{"formula": "amorphous-phase InGaZnO4", "case": "O atom (of a hydroxyl; neighbours Ga at 1.90 Å (which has 4 O), In at 2.17 Å (5 O); H at 0.981 Å; 0.98 Å from the defect) at interstitial H (charge +1; as a hydroxyl; nearest metals Ga at 2.5 Å, Ga at 2.6 Å, In at 2.6 Å, Ga at 2.9 Å and Zn at 3.1 Å)", "xc": "LAK ΔSCF on r2SCAN geometries", "remark": "a learned potential made the glass; without the cell's charged background, about 0.2 eV higher per unit of positive charge", "ΔEB(O 1s) with respect to the pristine-film O average [eV]": 1.96}